DFT results

r2SCAN run on C at the Σ7 symmetric tilt grain boundary with [0001] tilt axis and (21-30) boundary plane in hcp Ru, X_Ru substitutional at the GB, distance to GB plane 0.4 Å, one X atom per 0.61 nm² (remark: this method missed its lab check; the solute relaxes over 1 Å off that site) finished: E_seg vs. interstitial solute in bulk Ru (E_seg < 0: segregation favored) = -0.53 eV